crystal & space group & case & functional & formation energy from the elements [eV atom⁻¹] & measured \\
\hline
rhombohedral Sr2AsH & R-3m & - & GGA-PBE & -0.8 & - \\
orthorhombic AgLaO2 & Pnma & - & r2SCANh & -2.4 & - \\
KVO(SO4)2 & P212121 & - & r²SCAN & -1.9 & - \\
hexagonal Au2Nb & P6/mmm & - & GGA-PBE & -0.2 & - \\
tetragonal BeLiP & P4/nmm & - & LAK & -0.6 & - \\
tetragonal Pt5CoGe & P4/mmm & - & GGA-PBE & -0.2 & - \\
Sr2RuH5 & P4/mmm & - & r²SCAN & -0.6 & - \\
trigonal Sc2NaO2N & P-3m1 & - & r²SCAN & -2.8 & - \\
LiMn4Zn4Ge4 & Imm2 & - & r²SCAN & -0.1 & - \\
NaBiF4 & P3 & - & r2SCAN+rVV10 & -2.8 & - \\
tetragonal Mn2NaSi2 & I4/mmm & - & r²SCAN & -0.1 & - \\
AgZn4As3 & R-3m & - & GGA-PBE & 0.0 & - \\
orthorhombic CoBaS2 & Cmcm & - & r2SCAN+rVV10 & -1.5 & - \\
hexagonal TiMnN2 & P63mc & - & r²SCAN & -1.2 & - \\
cubic Cs2SbBr6 & Fm-3m & - & HSEsol & -1.2 & Cs2SbBr6 (I41/amd): formation enthalpy -1.293 eV/atom (298 K) \\
tetragonal hafnium oxide & I4/m & - & r²SCAN & -3.7 & HfO2 (monoclinic, P21/c): formation enthalpy -1144.7 kJ/mol (298 K) \\
trigonal MgBi2Te4 & P3m1 & - & r2SCAN+rVV10 & -0.4 & - \\
orthorhombic titanium nitride fluoride & Pbcm & - & HSE & -2.4 & - \\
Ta3Ni6C2 & I4/mmm & - & r²SCAN & -0.3 & - \\
BiI3-type ferric chloride & - & - & r2SCAN+U & -1.0 & formation enthalpy -403.34 kJ/mol (298 K) \\
orthorhombic Mn2Co5O8 & Immm & - & r2SCAN+U & -1.5 & - \\
cubic BiLiRb2F6 & Fm-3m & - & r²SCAN & -2.9 & - \\
tetragonal InLiSiTe4 & I-4 & - & r2SCAN+rVV10 & -0.5 & - \\
tetragonal V2ScH7 & P4/nmm & - & r²SCAN & -0.4 & - \\
cubic MnOs2Ge & Fm-3m & - & r²SCAN & 0.0 & - \\
tetragonal magnesium sulfate & I-4 & - & HSE & -2.0 & MgSO4 (phase not stated): formation enthalpy -1261.8 kJ/mol (298 K) \\
orthorhombic PdThLu & Pnma & - & r²SCAN & -0.5 & - \\
Y2CoPa4O14 & C2/m & - & r2SCAN+U & -3.8 & - \\
GaAl3P4 & P63mc & - & r2SCANh & -0.7 & - \\
monoclinic Ti4N5 & C2/m & - & GGA-PBE & -1.5 & - \\
rhombohedral ditantalum hydride & R3 & - & r²SCAN & -0.1 & Ta2H (phase not stated): formation enthalpy -32.6 kJ/mol, or -0.113 eV/atom (single crystal, 298 K) \\
hexagonal Be3FeTc2 & P63/mmc & spin-restricted & r²SCAN & -0.2 & - \\